First-principles data

Ta3WMo (C2/m), (010) surface, 9.1 Å film | HSE06 (remark: doubtful: it includes the strain energy of another functional's geometry) | surface formation energy: 2.96 J/m^2
WRu3(1 0 0) slab (I4/mmm, no. 139), 9.5 Å thin film | TM (remark: doubtful: it includes the strain energy of another functional's geometry) | surface formation energy: 3.71 J/m^2
NbV5W4(1 1 0) slab (P4/mmm, no. 123), 8.6 Å thin film | MS-B86bl (remark: doubtful: it includes the strain energy of another functional's geometry) | surface formation energy: 2.92 J/m^2
Au3CuIn2Sn6(10-10) slab (P-3m1, no. 164), 11.4 Å thin film | rev-vdW-DF2 (remark: doubtful: it includes the strain energy of another functional's geometry) | surface formation energy: 0.61 J/m^2
SrCaNi3(11-20) slab (P3m1, no. 156), 4.0 Å thin film | WC (remark: doubtful: it includes the strain energy of another functional's geometry) | surface formation energy: 1.29 J/m^2
VMo5(1 0 0) slab (Cmmm, no. 65), 8.8 Å thin film | r2SCAN | surface formation energy: 3.01 J/m^2
ZrGeO4(0 1 0) slab (P2_1/c, no. 14), 4.7 Å thin film | r2SCAN+rVV10 (remark: doubtful: it includes the strain energy of another functional's geometry) | surface formation energy: 1.40 J/m^2
Mg3Pd(11-20) slab (P6_3/mmc, no. 194), 9.2 Å thin film | SevenNet-0 (machine-learned potential) | surface formation energy: 0.66 J/m^2
BaSF(1 0 0) slab (C2/m, no. 12), 8.8 Å thin film | SevenNet-0 (machine-learned potential) | surface formation energy: 0.46 J/m^2
LaY2Sc2 (P4/mbm), (101) surface, 11.5 Å film | PET-OMat-S (machine-learned potential) | surface formation energy: 0.93 J/m^2
Gd2S3-type Sc2O3(1 0 0) slab, 5.6 Å thin film | rigid-ion Morse (force field) | surface formation energy: 0.83 J/m^2
CaRhBi2(1 0 0) slab (P4/nmm, no. 129), 9.0 Å thin film | rev-vdW-DF2 (remark: doubtful: it includes the strain energy of another functional's geometry) | surface formation energy: 0.60 J/m^2
AlB5N6(1 0 0) slab (C2, no. 5), 7.9 Å thin film | PBEsol | surface formation energy: 2.41 J/m^2
BaSr8Ca4(1 0 0) slab (I4/m, no. 87), 7.4 Å thin film | HSE03 (remark: doubtful: it includes the strain energy of another functional's geometry) | surface formation energy: 0.41 J/m^2
TiSi(0 1 0) slab (Cmmm, no. 65), 6.2 Å thin film | PBEsol | surface formation energy: 1.34 J/m^2
Gd2ZrO5(0 0 1) slab (Cmcm, no. 63), 5.4 Å thin film | r2SCAN+SOC (remark: doubtful: it includes the strain energy of another functional's geometry) | surface formation energy: 1.37 J/m^2
Na3ScF6(0 0 1) slab (P2_1/c, no. 14), 4.1 Å thin film | LDA (remark: doubtful: it includes the strain energy of another functional's geometry) | surface formation energy: 0.63 J/m^2
V2Mo5(0 0 1) slab (C2/m, no. 12), 6.8 Å thin film | PET-OMAD-S (machine-learned potential) | surface formation energy: 3.42 J/m^2
CaMgCu(1 0 0) slab (Pbcm, no. 57), 17.1 Å thin film | r2SCAN | surface formation energy: 0.68 J/m^2
RhCo(1 1 0) slab (I4_1/amd, no. 141), 9.0 Å thin film | r2SCAN+rVV10 | surface formation energy: 2.71 J/m^2
TiTaMoIr(1 1 0) slab (F-43m, no. 216), 8.9 Å thin film | PET-MAD-S 1.6 (machine-learned potential) | surface formation energy: 2.83 J/m^2
HgBi2(10-10) slab (P-3m1, no. 164), 7.8 Å thin film | r2SCAN+D4 | surface formation energy: 0.49 J/m^2
MnAl2(0 1 0) slab (Fddd, no. 70), 5.9 Å thin film | LDA (remark: doubtful: it includes the strain energy of another functional's geometry) | surface formation energy: 2.47 J/m^2
Sc3Zn2Ga (P-3m1), (11-20) surface, 4.7 Å film | HSE12s (remark: doubtful: it includes the strain energy of another functional's geometry) | surface formation energy: 1.44 J/m^2
ScAlTa2O8(0 1 0) slab (Cmmm, no. 65), 10.1 Å thin film | r2SCAN | surface formation energy: 0.62 J/m^2
ordered Mg0.5Zn0.5O(1 0 0) slab (P-4m2, no. 115), 14.6 Å thin film | r2SCAN+D3(BJ)-ATM | surface formation energy: 1.47 J/m^2
MgCd2Se3 (Imm2), (010) surface, 12.8 Å film | PET-OMat-S (machine-learned potential) | surface formation energy: 0.28 J/m^2
Hg3STe2(1 0 0) slab (Cmc2_1, no. 36), 13.4 Å thin film | LDA (remark: doubtful: it includes the strain energy of another functional's geometry) | surface formation energy: 0.34 J/m^2
La2Pd6Al(10-11) slab (R-3m, no. 166), 9.6 Å thin film | MACE-MPA-0 (machine-learned potential) | surface formation energy: 1.02 J/m^2
K2HgTe2 (C2/m), (010) surface, 3.5 Å film | LDA (remark: doubtful: it includes the strain energy of another functional's geometry) | surface formation energy: 0.18 J/m^2
MoCoNi2Si5 (Imm2), (010) surface, 7.6 Å film | HSE06 (remark: doubtful: it includes the strain energy of another functional's geometry) | surface formation energy: 1.66 J/m^2
Sc2NiAl4Si2(0 0 1) slab (I4/mmm, no. 139), 9.3 Å thin film | vdW-DF3-opt2 (remark: doubtful: it includes the strain energy of another functional's geometry) | surface formation energy: 1.40 J/m^2